Computed values

crystal	space group	functional	result
Hf2VAl	P4/mmm	DFT-r2SCAN	resistivity–mean free path product along the worst axis 25.2 ×10⁻¹⁶ Ω m²; spin polarisation of the current -43 %
SrMg2GeSi	I4mm	DFT-r2SCAN	resistivity–mean free path product along the worst axis 43.4 ×10⁻¹⁶ Ω m²
Zr3NiO	Cmcm	DFT-r2SCAN	resistivity–mean free path product along the worst axis 20.4 ×10⁻¹⁶ Ω m²
Y3Ni4Zn2	Amm2	DFT-r2SCAN	resistivity–mean free path product along the worst axis 16.3 ×10⁻¹⁶ Ω m²
Ga6Sn	P4/nbm	DFT-r2SCAN	resistivity–mean free path product along the worst axis 12.6 ×10⁻¹⁶ Ω m²
Cr3CoAs4	P2/m	DFT-r2SCAN	resistivity–mean free path product along the worst axis 23.0 ×10⁻¹⁶ Ω m²; spin polarisation of the current 4 %
LaRh6SiSb3	P-6m2	DFT-r2SCAN	resistivity–mean free path product along the worst axis 18.9 ×10⁻¹⁶ Ω m²
Ti8O2N3	C2/m	DFT-r2SCAN	resistivity–mean free path product along the worst axis 23.6 ×10⁻¹⁶ Ω m²
La4Ru2Ag	P1	DFT-r2SCAN	resistivity–mean free path product along the worst axis 51.8 ×10⁻¹⁶ Ω m²
Sr2Pt4AuGe3	P-4m2	DFT-r2SCAN	resistivity–mean free path product along the worst axis 31.4 ×10⁻¹⁶ Ω m²
Ti2Nb	Pmmn	DFT-r2SCAN	resistivity–mean free path product along the worst axis 18.7 ×10⁻¹⁶ Ω m²
Zr2Co15Ni2	R-3m	DFT-r2SCAN	resistivity–mean free path product along the worst axis 17.5 ×10⁻¹⁶ Ω m²; spin polarisation of the current 71 %
Y3Pd2Zn	P4/mmm	DFT-r2SCAN	resistivity–mean free path product along the worst axis 24.2 ×10⁻¹⁶ Ω m²
FePd9Sn2	P4/mmm	DFT-r2SCAN	resistivity–mean free path product along the worst axis 21.3 ×10⁻¹⁶ Ω m²; spin polarisation of the current 52 %
NiAuGa4	P4/mmm	DFT-r2SCAN	resistivity–mean free path product along the worst axis 13.7 ×10⁻¹⁶ Ω m²
Pd4Pt4Au	I4/mmm	DFT-r2SCAN	resistivity–mean free path product along the worst axis 6.73 ×10⁻¹⁶ Ω m²; spin polarisation of the current 7 %
ZrPd6Pt2	C2/m	DFT-r2SCAN	resistivity–mean free path product along the worst axis 15.0 ×10⁻¹⁶ Ω m²
La2Pd4Ga3Sn	P-4m2	DFT-r2SCAN	resistivity–mean free path product along the worst axis 32.7 ×10⁻¹⁶ Ω m²
Ti4NiGa3	Pmm2	DFT-r2SCAN	resistivity–mean free path product along the worst axis 64.7 ×10⁻¹⁶ Ω m²; spin polarisation of the current 10 %
Zr9In2Sn	P4/mmm	DFT-r2SCAN	resistivity–mean free path product along the worst axis 19.8 ×10⁻¹⁶ Ω m²
TiPd2Cu	Pmmn	DFT-r2SCAN	resistivity–mean free path product along the worst axis 20.6 ×10⁻¹⁶ Ω m²
HfTa2Sn	P21/m	DFT-r2SCAN	resistivity–mean free path product along the worst axis 36.0 ×10⁻¹⁶ Ω m²
La2YGa4	Immm	DFT-r2SCAN	resistivity–mean free path product along the worst axis 58.1 ×10⁻¹⁶ Ω m²; spin polarisation of the current 20 %
Sc6FeSb2	P-62m	DFT-r2SCAN	resistivity–mean free path product along the worst axis 38.3 ×10⁻¹⁶ Ω m²; spin polarisation of the current 31 %
NiSBr	Pmmn	r2SCAN+rVV10	resistivity–mean free path product along the worst axis 87.5 ×10⁻¹⁶ Ω m²
YPt7Sb2P2	I4/mmm	DFT-r2SCAN	resistivity–mean free path product along the worst axis 29.7 ×10⁻¹⁶ Ω m²
Ba5La3S8	R-3m	r2SCAN+rVV10	resistivity–mean free path product along the worst axis 25.9 ×10⁻¹⁶ Ω m²
SrAl	Cmcm	DFT-r2SCAN	resistivity–mean free path product along the worst axis 35.6 ×10⁻¹⁶ Ω m²
Sr4PdGa3	Pmm2	DFT-r2SCAN	resistivity–mean free path product along the worst axis 54.3 ×10⁻¹⁶ Ω m²
Au5ZnSb	P4/mmm	DFT-r2SCAN	resistivity–mean free path product along the worst axis 10.9 ×10⁻¹⁶ Ω m²
BaIn3Bi3	R-3	r2SCAN+rVV10	resistivity–mean free path product along the worst axis 432 ×10⁻¹⁶ Ω m²
Zr3Co2In2	Cmmm	DFT-r2SCAN	resistivity–mean free path product along the worst axis 66.8 ×10⁻¹⁶ Ω m²